First-principles data

Within DFT-PBEsol, PtNiTi2Si2 (P-4m2, #115) (remark: doubtful: it includes the strain energy of another functional's geometry) is found to have a ΔH_mix relative to TiNiSi (F-43m) and TiPtSi (F-43m) of 19.04 meV per atom.